Calculated properties

According to the study of a defect in HSE06 (on r²SCAN's structures), a Nb atom occupying a Ga lattice site (Nb_Ga) in beta-Ga2O3 has a HSE06-calculated depth ΔE of the deepest defect level from the closer of Ec and Ev of 1.39 eV.
At the the study of a defect in HSE06 (on r²SCAN+rVV10's structures) level, the H interstitial (H_i) in beta-V2O5 shows a HSE06-calculated depth ΔE of the deepest defect level from the closer of Ec and Ev of 0.48 eV and an interstitial H donor level below the CBM (HSE06) of 0.48 eV.